First-principles data

Crystal  Space group  System  Method  Remark  Result
O-transfer step from adsorbed MoO₂Br to the Mo(321) surface, MoO₂Br* → MoOBr* + O*  -  -  harmonic transition-state theory on RPBE//rev-vdW-DF2  no saddle was found on the path  log10 of the forward rate constant in s⁻¹ (200 °C) 7.7; log10 of the forward rate constant in s⁻¹ (300 °C) 8.8; log10 of the forward rate constant in s⁻¹ (400 °C) 9.5; log10 of the backward rate constant in s⁻¹ (300 °C, per site at unit coverages) 3.9
Hf2Al  I4/mcm  r2SCAN structure  r2SCAN + Boltzmann transport with a constant mean free path  this method missed its lab check; so anisotropic that a polycrystal's value can lie far from the mean  apparent carrier density from the size of the mean Hall coefficient at 295 K 3.15 ×10²² cm⁻³; Hall mobility at 295 K per nm of mean free path 1.47 cm²/(V s)
clean Co(0001) surface  -  reaction Ru(tmm)(CO)3 → Ru(tmm)(CO)2* + CO* (Ru(tmm)(CO)3 = tricarbonyl(trimethylenemethane)ruthenium), 0.84 nm² cell, gas at 10 Pa  transition-state theory on rev-vdW-DF2//r2SCAN+rVV10  this method missed its lab check on sticking probabilities; the adsorbed molecule has a nearly broken bond  log10 of the rate constant of the reaction from the adsorbed state in s⁻¹ (250 °C) 11.2
a-In–Ga–Zn–O with cation ratio In:Ga:Zn = 1:3:2  -  In atom (bonded to 6 O; to 5 O without the defect; 2.92 Å from the defect) at interstitial H (charge +1; as a hydroxyl; nearest metals Ga at 2.3 Å, Zn at 2.7 Å, In at 2.7 Å, Ga at 2.9 Å and In at 2.9 Å)  DFT (r2SCAN)  not checked against measurements; a learned potential made the glass; without the cell's charged background, about 0.2 eV higher per unit of positive charge; with the core hole its sign may differ  initial-state In 1s binding-energy shift (relative to its element's mean in the defect-free film) 0.41 eV; initial-state In 1s binding-energy shift (relative to the same atom without the defect) 0.11 eV
beta-Si₃N₄  P6₃/m  Pt substitutional on Si (PtSi), charge -1, spin 1/2, about C1 symmetry, nucleus: Pt with 4 N at 1.97 to 2.12 Å, part of the defect and with the most spin  r2SCAN on HSE06 geometries  transition-metal guests' couplings missed their lab check; much of the isotropic part may be the PAW potential's error; the orbital term is left out, and may be large; in a test radical the isotropic part was over 25% off the all-electron value  isotropic ¹⁹⁵Pt hyperfine coupling a -236 MHz
fluorinated ZnO(10-10) in the wurtzite structure, 11.9×10¹⁴ F/cm²  -  ligand transfer F* + Al(C2H5)3 → C2H5* + AlF(C2H5)2, which hands C2H5 to a top Zn atom (originally bonded to 4 F and 1 O), 1.34 nm² cell  RPBE//r2SCAN+rVV10  r2SCAN+rVV10 missed its lab check on barriers; a higher saddle may lie on the way; a lower path may exist; the surface is metastable, as it has a lower form  transition-state energy (relative to the separated reactants) 0.17 eV
amorphous SiO2 with 4.1 OH per nm²  -  tetrakis(dimethylamido)molybdenum adsorbed on a full inhibitor layer of (dimethylamino)trimethylsilane (bound by SiMe3(NMe2) + H* → SiC3H9* + C2H7N; 2.8 per nm²), 1.45 nm² cell  r2SCAN+rVV10  one patch of a glass that a learned potential made; the slab has a lower form  shortest distance from the molecule's H to an inhibitor's H 2.13 Å; height of the precursor's Mo above the undisturbed layer's top heavy atom 2.2 Å; net Bader charge of the adsorbed molecule 0.01 e
clean W(110) surface  -  dicarbonyl(methylcyclopentadienyl)(nitrosyl)molybdenum adsorbed on a full inhibitor layer of (dimethylamino)trimethylsilane (bound by SiMe3(NMe2) → SiC5H14N* + ½ H2; 2.0 per nm²), 1.48 nm² cell  transition-state theory on optB88-vdW//r2SCAN+rVV10  not checked against measurements; with estimated vibrations  log10 of the rate constant of molecular desorption in s⁻¹ (150 °C) 10.0; log10 of the rate constant of molecular desorption in s⁻¹ (250 °C) 11.5; log10 of the rate constant of molecular desorption in s⁻¹ (350 °C) 12.6
gas-phase ion-pair formation e⁻ + ZrCp(NH2) → ZrCp⁺ + NH2⁻ + e⁻  -  -  r2SCAN-D4//ωB97X-D3(BJ)  not checked against measurements  thermochemical threshold energy at 0 K 9.18 eV
gaseous AlMe2(NEt2)⁺  -  doublet, cation of: (diethylamido)dimethylaluminium  ωB97X-D3(BJ)  -  Al-C distance (center to ligand) 1.925 Å; Al-N distance 1.942 Å; C-Al-C angle 136 degrees; C-Al-N angle 112 degrees
amorphous In-Ga-O with In:Ga = 2:1  -  O atom (bonded to 3 In; 2.67 Å from the defect) at an O vacancy holding two H (charge +2; as one H on metal and a hydroxyl; the missing O was bonded to 3 In and 1 Ga; nearest metals In at 2.1 Å, Ga at 2.1 Å, In at 2.4 Å, In at 2.6 Å and In at 3.3 Å)  DFT (r2SCAN)  such values missed their lab check; a learned potential made the glass  quadrupole coupling C_Q of ¹⁷O 4.78 MHz; field-gradient asymmetry η 0.45
electron-induced dipolar dissociation of gaseous SiHF₃ into H⁻ and SiF₃⁺  -  -  CCSD(T)//ωB97X-D3(BJ)  not checked against measurements  thermochemical threshold energy at 0 K 12.65 eV
In substituting for S in free-standing monolayer 2H-MoS₂  -  -  dielectric-dependent range-separated hybrid r2SCAN  such values missed their lab check  transition level above valence band (+1/0) 1.02 eV; transition level below conduction band (+1/0) 1.73 eV; transition level relative to the vacuum level (+1/0) -5.64 eV; transition level above valence band (0/-1) 2.04 eV; transition level below conduction band (0/-1) 0.72 eV; transition level relative to the vacuum level (0/-1) -4.62 eV
electron-induced dipolar dissociation of gaseous SeOF₂ into F⁻ and SeOF⁺  -  -  B2GP-PLYP-D3(BJ)//ωB97X-D3(BJ)  not checked against measurements  thermochemical threshold energy at 0 K 10.09 eV
La₂Ni₂I  P-6m2  r2SCAN structure  DFT (r2SCAN)  without dispersion, so weakly bound layers or chains may lie too far apart  product ρλ of resistivity and mean free path (constant mean free path, along a) 17.2 ×10⁻¹⁶ Ω m²; product ρλ of resistivity and mean free path (constant mean free path, along c) 57.2 ×10⁻¹⁶ Ω m²; product ρλ of resistivity and mean free path (constant mean free path, from the conductivity's mean over directions) 22.4 ×10⁻¹⁶ Ω m²
free-standing 2H-WS₂ monolayer with an adsorbed Sn atom  -  -  rev-vdW-DF2  not checked against measurements  binding energy of the free neutral atom to the sheet (positive if bound) 1.04 eV